Calculated properties

Crystal & System & Functional & Remark & Result \\
\hline
a free-standing (-101) film of 8 cation layers cut from monoclinic (P21/c) HfO2 & with 1 HCl taken up on each face per 35 Å² cell & one-shot HSE06 on r²SCAN+rVV10 orbitals and geometries & not checked against measurements; sensitive to the arrangement of H; the k-mesh can miss a band edge & ionisation energy (mean of both faces) 8.73 eV; mean electron affinity of the two faces 2.99 eV; theoretical electronic band gap (counting any surface states) 5.7 eV \\
free-standing (110) slab of monoclinic (P21/c) ZrO2 with 8 cation layers & with 2 H2O taken up on each face per 39 Å² cell & r²SCAN+rVV10 & the same calculation in HSE06 missed its lab check; sensitive to the arrangement of H; the k-mesh can miss a band edge & E_vac − E_VBM(bulk) averaged over both surfaces 5.85 eV \\
t-Hf0.5Zr0.5O2 (110) slab in vacuum (P42/nmc, 6 cation layers) & indexed on a 3.6 × 3.6 × 5.2 Å cell, Hf and Zr in alternate planes, with 2 NH3 taken up on each face per 26 Å² cell & HSE06 on r²SCAN+rVV10 geometries & this method missed its lab check; it may have no barrier to the lower form; sensitive to the arrangement of H; only metastable; the k-mesh can miss a band edge & E_vac − E_VBM(bulk) averaged over both surfaces 6.23 eV \\